Task: estimate the PBEsol on HSE06 geometries result for the Zr_Hf-N_O complex in hafnium oxide (HfO2) (#29) (charge 0, spin 1/2, on the O site with 3 Hf at a mean 2.10 Å, about C1 symmetry, nucleus: Zr with 6 O at 2.04 to 2.24 Å and 1 N at 2.19 Å, part of the defect, 2.19 Å from the atom with the most spin) (remark: the electron may be partly the host's own; the isotropic part lacks core polarization).
Answer: ⁹¹Zr anisotropic hyperfine coupling constant b (A∥ = a + 2b) -0.78 MHz

Task: estimate the r²SCAN+rVV10 result for the reaction AsH2C(CH3)3(g) + Cl* → AsHC(CH3)3* + HCl(g) (exchange with a surface group; the molecule's H atom bonds to the surface group's Cl atom, and the rest of the molecule stays on the surface) at a surface In atom on InP(001)-(2×4) with mixed dimers and no other adsorbates (H on an adjacent P atom, 2.77 nm² surface cell).
Answer: TS bond length of the new H-Cl bond 1.50 Å, TS bond length of the scissile As-H bond 1.92 Å, TS bond length of the scissile In-Cl bond 2.77 Å and lower limit for the imaginary reaction-coordinate frequency of the activated complex 215 cm^-1

Q: What does r²SCAN+rVV10 + harmonic transition-state theory on rescaled r²SCAN geometries and vibrations give for interstitial Br (Br_i) diffusion in titanium nitride (Ti2N) (#136) (∥ [001] (fastest axis), P_Br2 = 1 bar, hypothetical dilute solid solution with no compound formed) (remark: not checked against measurements; the small cell strains the saddle, raising its energy; one saddle of the network is mostly a move of host atoms, with an assumed prefactor; rough, as the barrier is comparable to kT)?
A: The log₁₀ of the permeability Φ (atoms m⁻¹ s⁻¹) at 100 °C is -34.2, the log₁₀ of the permeability Φ (atoms m⁻¹ s⁻¹) at 400 °C is -11.5 and the log₁₀ of the permeability Φ (atoms m⁻¹ s⁻¹) at 800 °C is -0.9.

Task: estimate the r²SCAN result for Ga on In's site next to a vacancy of In in bixbyite In2O3 (Ia-3) (on the In site with 6 O neighbours at a mean 2.18 Å and the In site with 6 O neighbours at a mean 2.19 Å, net spin 1 μB at charge -2 and 0 μB at charge -3, in a metastable form at charge -2) (remark: one charge is never the lowest (negative U); the carrier changes its orbital on the way; such barriers missed their lab check, and real ones can be far lower).
Answer: classical activation energy for electron capture at charge -2, from the CC diagram 0.00 eV

Task: estimate the HSE06-D3(BJ) on r²SCAN+rVV10 geometries result for a bilayer of MoSiGeN4 (N-Ge-N-Mo-N-Si-N from the bottom) on WSi2N4 in AbBcBbA AbBcBbA stacking (site order bottom to top, uppercase = anion, coherently strained layers) (remark: not checked against measurements; sensitive to the layer spacing, which this method didn't relax).
Answer: energy referenced to the AbBcBbA BcCaCcB stacking configuration 95.89 meV per unit cell

Task: estimate the DD-r²SCAN result for the La_Hf defect in HfSiO4 (#141) (μ_tot(q = +1) = 2 μB, μ_tot(q = 0) = 1 μB) (remark: such values missed their lab check).
Answer: photoluminescence linewidth at 0 K for recombination of a conduction-band electron with the defect in charge state +1 0.64 eV

Task: estimate the PBE0-D3(BJ)/SMD//B3LYP-D4 result for OH⁻-induced In–O cleavage of the anionic indium silicate cluster model [In(OH)3-OSi(OH)3]⁻ in water (hydrolysis reaction, 3 additional explicit waters, etchant concentration 1 mol/L) (remark: this method missed its lab check; continuum solvation is poor at so high a charge; includes the metal's uptake of water; the metal may hold too few waters; forms with a further bridge, which can be much lower, were left out).
Answer: G(product complex) − G(separated reactants) at 25 °C 11.2 kJ/mol

Task: estimate the optB88-vdW//rev-vdW-DF2 result for the reaction Mo((CH3)3CN)2(N(CH3)2)2(g) + 12 O2(g) → Mo(s) + 12 CO2(g) + 15 H2(g) + 2 N2(g) (remark: this method missed its lab check, putting depositions too far uphill).
Answer: reaction energy without zero-point or thermal corrections -41.81 eV, Gibbs reaction energy at 200 °C, all gases at 1 bar each -53.62 eV, Gibbs reaction energy at 300 °C, all gases at 1 bar each -55.52 eV and Gibbs reaction energy at 400 °C, all gases at 1 bar each -57.46 eV

Q: What does HSE06-D3(BJ)//r²SCAN+rVV10 give for the reaction Si-H* + InEt3 → Si-InEt2* + C2H6 (ligand exchange on a hydrogen-ended surface) on H/Si(100)-(2×1) with one H at each end of every dimer (A_cell = 1.18 nm²) (remark: its k-points omit Γ, so the gap may be too wide)?
A: The slab LUMO energy relative to vacuum after the reaction step (any gaseous product removed) is -3.11 eV.

Q: What does r²SCAN-D4/SMD//B3LYP-D4 give for wet H3PO4 + H3O⁺ etching of the Si–O bond in Si(OH)2–O of the cyclic strained-SiO2 model Si(OH)2O(SiH2O), aqueous (microsolvated by 3 additional H2O, c(preassociated etchant) = 1 mol/L, associative path) (remark: this method missed its lab check)?
A: The Δ‡G at 25 °C (greatest increase from the reactants or any preceding local minimum) is 31.0 kJ/mol and the log10 of the pseudo-first-order Eyring rate constant per bond in s⁻¹ at 25 °C and 1 mol/L preassociated etchant is 7.4.

Task: estimate the r²SCAN result for an O atom (bonded to 1 Ga and 3 Zn; 2.79 Å from the defect) at an O vacancy holding one H (charge -1; as H on metal; the missing O was bonded to 1 In, 1 Ga and 2 Zn; nearest metals Zn at 1.9 Å, Zn at 2.0 Å, Ga at 2.0 Å, In at 2.2 Å and Zn at 2.8 Å) in amorphous multicomponent oxide with In, Ga and Zn cations in a mole ratio of 1:3:6 (remark: not checked against measurements; a learned potential made the glass; it may ionize in a larger cell; metals trap two of the electrons, and in HSE06 such forms are almost never as stable as charge +1; without the cell's charged background, about 0.2 eV higher per unit of positive charge; with the core hole its sign may differ).
Answer: initial-state O 1s binding energy relative to the average for oxygen in the defect-free film -0.19 eV and O 1s binding energy shift without final-state effects, relative to the same atom in the absence of the defect 0.03 eV

Task: estimate the LAK on r²SCAN geometries result for an H atom (neighbours Ga at 1.73 Å (which has 4 O), In at 1.92 Å (4 O), In at 2.35 Å (6 O); nearest O at 2.28 and 2.37 Å) at interstitial H (charge -1; as H on metal; nearest metals Ga at 1.7 Å, In at 1.9 Å, In at 2.3 Å, Zn at 3.2 Å and Ga at 3.5 Å) in amorphous multicomponent oxide with In, Ga and Zn cations in a mole ratio of 3:1:2 (remark: such values missed their lab check, which had only other elements; a learned potential made the glass; usually not the lowest form at this charge).
Answer: NQCC C_Q for ²H -0.044 MHz and EFG asymmetry parameter η 0.86

Task: estimate the r²SCAN result for an O atom (bonded to 1 In, 1 Ga and 1 Zn; 3.89 Å from the defect) at an O vacancy with one H 2.3 Å away (charge -1; as H on metal; the missing O was bonded to 2 In and 2 Zn; the metals nearest to the vacant site are Zn at 1.6 Å, In at 1.8 Å, Zn at 1.9 Å, In at 2.3 Å and Ga at 3.4 Å) in amorphous InGaZnO4 generated with a cooling rate of 270 K/ps (remark: such values missed their lab check; a learned potential made the glass; it may ionize in a larger cell; metals trap two of the electrons, and in HSE06 such forms are almost never as stable as charge +1; the sign means little, as η is near 1).
Answer: electric quadrupole coupling constant C_Q of the O-17 nucleus -4.89 MHz and EFG asymmetry parameter η 0.95

Q: What does RPBE give for Mg diffusion along the Σ9 (221)[1-10] symmetric tilt grain boundary in fcc Al (remark: the same calculation in r2SCAN missed its lab check)?
A: The Q along [11-4] (formation + migration) is 0.88 eV.

Task: estimate the optB88-vdW//rev-vdW-DF2 result for the reaction Ir(CH2CHCHCH2)(Cp)* → Ir(Cp)* + CH2CHCHCH2* on Ir(211) precovered with 7.7 O per nm² (slab cell with a surface area of 1.82 nm²) (remark: the same calculation in rev-vdW-DF2 missed its lab check on clean surfaces' barriers).
Answer: Ea from the adsorbed reactant 0.75 eV, transition-state level on the energy profile, with the gas-phase reactant as zero -1.61 eV and difference in gas-referenced transition-state energy between the covered and clean surfaces (covered − clean) 2.51 eV

Task: estimate the PBEsol on HSE06 geometries result for Ga on Si's site next to Ga on Si's site in 4H-SiC (P63mc) (4H polytype, charge -1, spin 1/2, on the hexagonal site of Si and the hexagonal site of Si, about Cs symmetry, nucleus: Si with 4 C at 1.85 to 1.90 Å, 3.56 Å from the atom with the most spin, mean of 2 alike).
Answer: N↑ − N↓ in the atom's Voronoi cell 0.001 electrons

Q: What does r²SCAN+rVV10 give for polar orthorhombic (Pca21) ZrO2 with Se on 3.12% of the anion sites (stress-free, Zr32O62Se2 cell) (remark: not checked against measurements)?
A: The Hill bulk modulus, BH is 197 GPa and the Hill-averaged shear modulus is 90 GPa.

Task: estimate the r²SCAN ΔSCF on r²SCAN+rVV10 geometries result for a Si atom (bonded to 2 Cl, and to O of the surface) of intact adsorbed SiCl2 on (101)-oriented α-cristobalite SiO2 with surface concentrations of 2.4 × 10¹⁴ OSi(CH3)3/cm² and 2.4 × 10¹⁴ OH/cm² (surface concentration Γ = 0.61 nm⁻²) (remark: not checked against measurements; one of several forms of this termination; at best metastable, as a reacted form is lower).
Answer: Si 2p3/2 CLS relative to Si coordinated to 2 Cl in an isolated SiCl2 molecule -2.25 eV, Si 2p3/2 CLS in the initial-state approximation, relative to Si bonded to 2 Cl in an isolated SiCl2 molecule -1.12 eV and final-state contribution to the Si 2p3/2 core-level shift relative to Si bonded to 2 Cl in gas-phase SiCl2 -1.13 eV

Q: What does rev-vdW-DF2 give for the reaction Hf(NH3)CpCl3* → HfCpCl3* + NH3* on Hf/N-terminated HfN(100) (remark: this method missed its lab check; an adsorbate's ring lies on the surface, and has nearly left its metal; the barrier may be far too high, as the path may not begin at the reactant's lowest pose)?
A: The Ea from the adsorbed reactant is 0.97 eV.

Q: What does harmonic transition-state theory on optB88-vdW//rev-vdW-DF2 give for the reaction SiCl4* → SiCl3* + Cl* on Si-terminated MnP-type RhSi(011) (axes b < a < c) precovered with 3.8 CH2CHCH2 per nm² (slab cell with a surface area of 1.58 nm²) (remark: the same calculation in rev-vdW-DF2 missed its lab check on clean surfaces' barriers; counts from the reactant's rearranged layer; the top may be too high, as its layer is in a higher form than the reactant's; the barrier may be too low, as DFT didn't follow the whole path; may be too fast, as any rise to the separated fragments isn't counted)?
A: The log10 of the reactive sticking probability at 300 °C, assuming no blocking by the layer is -15.0.

Task: estimate the RPBE on r²SCAN geometries result for P on Ti's site in amorphous Ti38B25N37 (mean over sites) (remark: not checked against measurements; a learned potential made the glass; only 1 site gave a value; sites were chosen for an easy hop of the host's atom).
Answer: solute–vacancy binding energy for an adjacent Ti vacancy (positive = attraction) 0.87 eV and Ea(vacancy hop) − Ea(Ti self-hop), from barrier difference minus vacancy binding -0.25 eV

Q: What does HSE give for interstitially incorporated H close to where the Al2O3 film meets the 4H-SiC(0001) substrate (0.4 Å from interface 2 on the amorphous Al2O3 side, C face (000-1) of 4H-SiC, q = +1: 1 C bonds, q = -1: 1 C bonds) (remark: one site in one model; one charge is only metastable; includes a wider rearrangement of the stack; the H stays a proton, with its electrons on the stack's own atoms; this method missed its lab check; includes rebonding)?
A: The vertical transition level for charge 0 to -1 above the VBM of 4H-SiC is 2.11 eV, the reorganization energy in the final charge state, q = 0 → -1 is 3.54 eV and the ΔQ (0/-1) is 12.9 amu^½ Å.

Task: estimate the HSE result for the Y_Zr-Al_Zr complex in ordered Hf0.5Zr0.5O2 (#7) (polar orthorhombic phase, Hf and Zr in alternate (001) planes, charge -1, spin 1/2, about C1 symmetry, nucleus: Al with 6 O at 1.91 to 2.01 Å, part of the defect, 1.91 Å from the atom with the most spin) (remark: this charge is never the stable one).
Answer: ²⁷Al quadrupolar coupling constant -3.99 MHz, EFG asymmetry parameter η 0.73, N↑ − N↓ in the atom's Voronoi cell -0.010 electrons, s-orbital spin population in the atom's PAW sphere -0.003 electrons, p contribution to the site's PAW-sphere spin magnetisation -0.005 electrons and integrated d spin density inside the atomic PAW sphere -0.001 electrons

Q: What does rev-vdW-DF2 give for Al(CH3)3* → Al(CH3)2* + CH3* on Al-terminated Al3Ta(110) with 17.2 preadsorbed Al atoms/nm² (slab cell with a surface area of 1.4 nm²) (remark: this method puts whole depositions too far uphill; the surface itself rearranges)?
A: The energy change of the surface reaction, each species adsorbed on its own is -0.07 eV.

Task: estimate the HSE06 on r²SCAN geometries result for an O atom (bonded to 2 In and 1 Ga; to 2 In, 1 Ga and 1 Zn without the defect; 2.65 Å from the defect) at an O vacancy holding one H (charge -1; as H on metal; the missing O was bonded to 1 In, 1 Ga and 1 Zn; nearest metals In at 1.7 Å, Ga at 1.8 Å, Ga at 2.7 Å, Ga at 3.1 Å and In at 3.7 Å) in amorphous multicomponent oxide with In, Ga and Zn cations in a mole ratio of 3:2:1 (remark: such values missed their lab check; a learned potential made the glass; metals trap two of the electrons, and in HSE06 such forms are almost never as stable as charge +1; includes a lasting rearrangement of the glass).
Answer: electric quadrupole coupling constant C_Q of the O-17 nucleus 5.88 MHz

Task: estimate the PBEsol on HSE06 geometries result for a Si vacancy (charge -1; spin moment 1 μB; 2.2 Å into the 4H-SiC from the interface; nearest its centre are C at 0.5 Å, C at 1.6 Å and C at 1.7 Å) in a stack of SiO2 on 4H-SiC(11-20) (remark: atoms' shifts narrowly missed their lab check; one small model of the interface; includes a wider rearrangement of the stack; atoms move off their sites).
Answer: defect-induced C 1s core-level binding-energy shift without final-state effects, for an individual atom 0.5 Å from the defect centre 2.01 eV, defect-induced C 1s core-level binding-energy shift without final-state effects, for an individual atom 1.6 Å from the defect centre 0.24 eV, defect-induced initial-state C 1s binding-energy shift for one atom 1.7 Å from the defect center (lower-valued of 2 site types at that distance) 0.44 eV, defect-induced C 1s core-level binding energy shift (initial-state approximation, single atom at 1.7 Å from the defect centre, higher-valued of 2 groups there) 0.60 eV, defect-induced O 1s core-level binding-energy shift without final-state effects, for an individual atom 2.2 Å from the defect centre -0.61 eV and defect-induced initial-state Si 2p binding-energy shift for one atom 2.9 Å from the defect center (lower-valued of 2 site types at that distance) -0.61 eV

Q: What does HSE06 ΔSCF give for a Si atom (bonded to 1 F at 1.57 Å and 3 O at 1.61 to 1.62 Å; bonded to the added F; 3.4 Å into the amorphous SiO2 from the interface) at a Si dangling bond (backed by three O) with added F (charge 0; 2.6 Å into the amorphous SiO2 from the interface) in a stack of structural model 4 of SiO2 on (001)-oriented Si (remark: atoms' shifts narrowly missed their lab check; one small model of the interface; the frozen core made Si's shifts 12% too large in test molecules)?
A: The Si 2p core-level shift relative to the same atom in the defect-free structure is 0.97 eV.

Q: What does HSE06 on r²SCAN geometries give for a Ga atom (neighbours O at 1.79, 1.83, 1.89 and 1.89 Å; nearest metal Ga at 3.00 Å; 4.53 Å from the defect) at an O vacancy with one H 2.2 Å away (charge 0; as H on metal; the missing O was bonded to 2 Ga and 1 Zn; the metals nearest to the vacant site are Ga at 1.8 Å, Ga at 2.0 Å, Zn at 2.4 Å, Ga at 3.1 Å and Ga at 3.1 Å) in amorphous ternary oxide containing gallium and zinc in a mole ratio of 5 to 1 (remark: not checked against measurements; a learned potential made the glass; this method's Ga and In couplings were 30 to 70% too small in two measured radicals; the isotropic part lacks core polarization; this form is never the stable one in HSE06)?
A: The isotropic hyperfine parameter for ⁶⁹Ga is 52.6 MHz, the ⁶⁹Ga principal hyperfine coupling (smallest in magnitude) is 48.9 MHz, the intermediate-magnitude ⁶⁹Ga A-tensor principal component is 49.5 MHz and the largest-magnitude ⁶⁹Ga A-tensor principal component is 59.3 MHz.

Q: What does r²SCAN give for an In atom (bonded to 6 O; 3.79 Å from the defect) at an O vacancy (charge 0; the missing O was bonded to 4 In; nearest metals In at 2.0 Å, In at 2.0 Å, In at 2.5 Å, In at 2.6 Å and In at 3.3 Å) in amorphous ternary oxide containing indium and zinc in a mole ratio of 2 to 1 (remark: not checked against measurements; a learned potential made the glass; it may ionize in a larger cell; includes a lasting rearrangement of the glass; with the core hole its sign may differ)?
A: The initial-state In 1s binding energy relative to the average for indium in the defect-free film is 0.15 eV and the In 1s binding energy shift without final-state effects, relative to the same atom in the absence of the defect is 0.14 eV.

Task: estimate the HSE result for the Ti_Si-B_Si complex in β-Si3N4 (charge 0, spin 1/2, about Cs symmetry, nucleus: N with 1 B at 1.57 Å and 2 Si at 1.73 Å, 2.55 Å from the atom with the most spin, mean of 2 alike).
Answer: ¹⁴N Fermi contact hyperfine constant 4.30 MHz, axial part b of the ¹⁴N hyperfine interaction (A∥ = a_iso + 2b) 2.13 MHz, ¹⁴N nuclear quadrupole coupling constant -2.51 MHz, EFG asymmetry parameter η 0.39, N↑ − N↓ in the atom's Voronoi cell 0.035 electrons and s-orbital spin population in the atom's PAW sphere 0.002 electrons

Q: What does r²SCAN+rVV10 give for an adsorbed Ga monomer on the clean (001) surface of beta-Mo2N (remark: this method missed its lab check on barriers; the slab's magnetism may be an artefact)?
A: The surface migration energy by the hopping mechanism, easiest direction is 0.889 eV.

Q: What does HSE06 on r²SCAN+rVV10 geometries give for (Al, P) co-doped monoclinic HfO2 (P21/c) with 6.25% Al and 6.25% P on the cation sites (fully relaxed, single Hf28Al2P2O64 SQS) (remark: not checked against measurements)?
A: The computed bandgap (counting any defect levels) is 5.75 eV.